formula; symmetry; theory; result
Sc6NiRu5; Immm; r²SCAN; "elastic constant C11 223 GPa; elastic constant C12 87.6 GPa; elastic constant C13 126 GPa; elastic constant C22 257 GPa; elastic constant C23 88.5 GPa; elastic constant C33 224 GPa"
TbAsO4; I41/amd; r²SCAN; "elastic constant C11 260 GPa; elastic constant C12 42.3 GPa; elastic constant C13 96.1 GPa; elastic constant C33 330 GPa; elastic constant C44 64.3 GPa; elastic constant C66 19.0 GPa"
Ba8PdBi5; I-4; r2SCAN+rVV10; "elastic constant C11 56.8 GPa; elastic constant C12 14.4 GPa; elastic constant C13 13.4 GPa; elastic constant C33 49.4 GPa; elastic constant C44 7.9 GPa; elastic constant C66 12.8 GPa"
Y5Ag4Au; P4/mmm; r²SCAN; "elastic constant C11 112 GPa; elastic constant C12 59.5 GPa; elastic constant C13 57.7 GPa; elastic constant C33 112 GPa; elastic constant C44 34.1 GPa; elastic constant C66 34.7 GPa"
CaLaPtCu; Amm2, no. 38; r²SCAN; "elastic constant C11 100 GPa; elastic constant C12 55.3 GPa; elastic constant C13 48.4 GPa; elastic constant C22 90.3 GPa; elastic constant C23 40.4 GPa; elastic constant C33 78.3 GPa"
ScRuAuZn; Pmmm, no. 47; r²SCAN; "elastic constant C44 91.2 GPa; elastic constant C55 91.3 GPa; elastic constant C66 63.2 GPa"
MgZnS2; I-42d; r²SCAN; "elastic constant C11 89.9 GPa; elastic constant C12 57.3 GPa; elastic constant C13 58.3 GPa; elastic constant C33 87.1 GPa; elastic constant C44 39.2 GPa; elastic constant C66 36.7 GPa"
C12H16N4NiO4S; C2/c; r2SCAN+rVV10; elastic constant C46 0.6 GPa
K2CeBr2Cl4; C2/m; r2SCAN+rVV10; elastic constant C46 0.3 GPa
Sr6IrN; C2/m; r2SCAN+rVV10; elastic constant C46 -2.7 GPa
L10 MnIr; -; r²SCAN; "elastic constant C11 447 GPa; elastic constant C12 63.5 GPa; elastic constant C13 169 GPa; elastic constant C33 333 GPa; elastic constant C44 197 GPa; elastic constant C66 127 GPa"
cubic SrSi2; -; r²SCAN; "elastic constant C11 91.5 GPa; elastic constant C12 49.2 GPa; elastic constant C44 49.0 GPa"
chalcopyrite ZnSiP2; I-42d; r²SCAN; "elastic constant C11 149 GPa; elastic constant C12 62.3 GPa; elastic constant C13 67.9 GPa; elastic constant C33 148 GPa; elastic constant C44 77.6 GPa; elastic constant C66 75.2 GPa"
Pd5AgAs2; Immm, no. 71; r²SCAN; "elastic constant C44 47.1 GPa; elastic constant C55 0.5 GPa; elastic constant C66 43.6 GPa"
La3SnO; P-1, no. 2; r2SCAN+rVV10; "elastic constant C11 76.7 GPa; elastic constant C12 30.8 GPa; elastic constant C13 37.8 GPa; elastic constant C22 75.1 GPa; elastic constant C23 35.4 GPa; elastic constant C33 54.0 GPa"
YWN3; C2/c; r²SCAN; elastic constant C46 2.4 GPa